neutral C atom interacting with a neutral Tl atom in vacuum, lowest electronic state found, head-on collision, by centre-of-mass energy
functional: scalar-relativistic Hartree-Fock
remark: not checked against measurements; lacks spin-orbit coupling, which matters here
minimum approach distance at an energy of 1 eV: 1.751 angstrom
minimum approach distance at an energy of 3 eV: 1.641 angstrom
minimum approach distance at an energy of 10 eV: 1.424 angstrom
minimum approach distance at an energy of 30 eV: 1.166 angstrom
minimum approach distance at an energy of 100 eV: 0.892 angstrom